Computed values

Compound & Space group & System & Functional & Remark & Result \\
\hline
cubic Fr$_{3}$IrF$_{6}$ & Fm$\bar{3}$m, No. 225 & neutral V$_{\mathrm{Ir}}$, 40-atom cell & HSE06 & - & computed widest gap near the Fermi level 2.515 eV; computed gap between filled and empty levels 1.813 eV; net spin moment of the cell 3 μB; largest spin moment on one atom 0.794 μB \\
triclinic Ge$_{8}$S$_{3}$Se$_{5}$ & P1, No. 1 & - & LDA & - & computed widest gap near the Fermi level 0.896 eV; computed gap between filled and empty levels 0.896 eV \\
orthorhombic strontium zirconium selenide & Pnma, No. 62 & Cl$_{\mathrm{Se}}$ (next to 3 Zr), 1 in 24 & HSE06 & - & computed widest gap near the Fermi level 0.697 eV; computed gap between filled and empty levels 0.000 eV \\
SnGeSe$_{2}$ & - & neutral V$_{\mathrm{Sn}}$ (site 2 of 2) in a sheet, 32-atom cell & HSE06 & doubtful: the k-mesh, or the interpolation on it, may be too coarse & computed widest gap near the Fermi level 0.966 eV \\
Cu2ZnSnS4 & I-4 & - & DD-r2SCANH & - & computed widest gap near the Fermi level 1.196 eV; computed gap between filled and empty levels 1.196 eV \\
WAlO4 & C2/m & - & HSE06 & - & computed widest gap near the Fermi level 2.363 eV; computed gap between filled and empty levels 2.363 eV \\
hexagonal LaHBr$_{2}$ & P6$_{3}$/mmc, No. 194 & - & HSE06+D3(BJ) & - & computed widest gap near the Fermi level 4.939 eV; computed gap between filled and empty levels 4.939 eV \\
orthorhombic Mg$_{25}$Sn$_{2}$Te$_{27}$ & Imm2, No. 44 & middle pair & r²SCAN & - & computed widest gap near the Fermi level 1.599 eV; computed gap between filled and empty levels 1.599 eV \\
monoclinic Fr$_{2}$ZnTe$_{2}$ & C2/c, No. 15 & - & HSE06 & - & computed widest gap near the Fermi level 2.493 eV; computed gap between filled and empty levels 2.493 eV \\
monoclinic RbNaCuP & P2$_{1}$/m, No. 11 & neutral V$_{\mathrm{P}}$, 32-atom cell & HSE06 & - & computed widest gap near the Fermi level 0.868 eV; computed gap between filled and empty levels 0.189 eV; net spin moment of the cell 1 μB \\
BaCaO2 & Pnma & Rb substituting for Ba, 1 in 8 & PBE0 & - & computed widest gap near the Fermi level 3.979 eV; computed gap between filled and empty levels 0.418 eV; largest spin moment on one atom 0.285 μB \\
triclinic MgMn$_{2}$P$_{2}$O$_{8}$F$_{2}$ & P$\bar{1}$, No. 2 & Si$_{\mathrm{P}}$, 1 in 4 & HSE06 & - & computed widest gap near the Fermi level 2.713 eV; computed gap between filled and empty levels 2.713 eV; net spin moment of the cell 1 μB; largest spin moment on one atom 3.454 μB \\